{"compound": "Y on S's site in free-standing monolayer 2H-WS2", "method": "rev-vdW-DF2", "remark": "a lower bound, as the guest's own compounds aren't counted; not checked against measurements", "neutral-state formation energy at W-rich chemical potentials, with hexagonal close-packed yttrium as the Y source [eV]": 0.75, "neutral-state formation energy at S-rich chemical potentials, with hexagonal close-packed yttrium as the Y source [eV]": 1.99}
{"compound": "Se-site Fe in free-standing 2H-WSe2 single layer", "method": "rev-vdW-DF2", "remark": "not checked against measurements", "formation energy when neutral (from bcc Fe and solid Se) [eV]": 4.10}